Computed values

Within hybrid DFT (HSE06), Co3PdMn4 (space group Im-3m) (on the lattice of Co3NiMn4) is found to have a min. optical phonon freq. at Γ (imag. as negative) of -90.88 cm-1.

ScYZn$_2$ (space group P4/mmm, #123) was studied in DFT (LDA), where its density of states within about 0.2 eV of the Fermi energy equals 1.062 states/eV per atom and its Fermi-surface average of v$_F$ equals 2.328 10⁵ m/s.